Calculated properties

Calculations on ordered Hf0.75Zr0.25Se2 (P2/m) (+1.5% biaxial strain in (100), no Poisson relaxation) with HSE06@PBE yield a computed direct band gap of 1.228 eV. Calculations on Ba2CuO2Cl (R-3m) (biaxial ε∥ = +2%, (0001) plane) with LAK yield a computed direct band gap of 2.623 eV. Calculations on Hf3Si3N8 (Imm2) (at 16 gigapascals) with HSE06@PBE yield a computed direct band gap of 3.498 eV. Calculations on AlScO3 (P3m1) with PBE yield a computed direct band gap of 3.246 eV. Experimentally, Se0.5Te0.5 (alloy, P3121) has an optical gap of 0.75 eV (approximate, nominal composition, optical absorption). Calculations on TeSe (P1) (P1 order with 33% unlike pairs) with HSEsol (remark: doubtful: the step to a band edge, which was taken from another method's bands, may not hold here) yield a computed direct band gap of 0.287 eV. Calculations on ordered SbSBr0.25I0.75 (Pm) (uniaxial strain ε = +1% along [001]) with GW (G0W0 from PBE) (remark: doubtful: the step to a band edge, which was taken from another method's bands, may not hold here) yield a computed direct band gap of 2.168 eV. Calculations on cadmium metaarsenate (P-31m) (+1.5% biaxial strain in (0001), no Poisson relaxation) with LDA yield a computed direct band gap of 1.735 eV. With GW (G0W0 from PBE), we obtain for fluorite-type mercury difluoride a computed direct band gap of 2.531 eV. With PBE, we obtain for Ba3HfZr2O9 (P4/mmm) a computed direct band gap of 3.435 eV. With AM05, we obtain for Cd3ZnTe4 (P-43m) a computed direct band gap of 0.624 eV. With PBE+D3(BJ), we obtain for Ca6N2PAs (P4/mmm) a computed direct band gap of 0.696 eV. Calculations on Hf2SnSiO8 (I-4m2) (+2% biaxial strain in the (001) plane) with PBE0 yield a computed direct band gap of 6.135 eV.